DFT results

r2SCAN+U gives Ni3OF5 in P1 an E(VB) − E(VB−1) in the spin channel of the valence-band maximum of 0.18 eV.
r2SCAN+U shifted to the HSE06 gap predicts that BaCo2V2O8 in I41/acd has a RI at 589 nm (polarization ⊥ c) of 2.22 and a refractive index at 589 nm for light polarized along c of 2.21.
r2SCAN+U gives CoCs2SiO4 in Cmc21 a paramagnetic Curie temperature θp of -12 K.
r2SCAN gives PtMgSc in Cmcm a formation energy from the elements of -0.9 eV/atom.
r2SCAN predicts that EuMgCdAs2 in P3m1 has a R(450 nm) of 40 %, a R(550 nm) of 33 %, a R(633 nm) of 30 % and a R(650 nm) of 30 %.
r2SCAN+rVV10 shifted to the HSE06 gap gives PuIn2KI6 in R3 a theoretical onset–gap separation (E_onset − E_gap) of 0.22 eV, a direct absorption onset at α = 10 μm⁻¹ of 4.17 eV, an α_direct at λ = 589 nm of 0.31 per μm and a η_max of an ideal 0.5 μm thick solar cell (direct transitions only) of 14.1 %.
r2SCAN gives Cr2AgS4 in C2/m a theoretical band gap Eg of 0.0 eV.
HSE06 predicts that CrMn3O8 in R-3m has a theoretical band gap Eg of 2.1 eV.